At the HSE06 level, cubic CeO₇P₂ (Pa3̄, #205) shows a calculated bandgap of 3.43 eV. At the r2SCAN level, hexagonal Ba₂H₆Sr (P6̄2m, #189) shows a volume of 16.9 Å3/atom.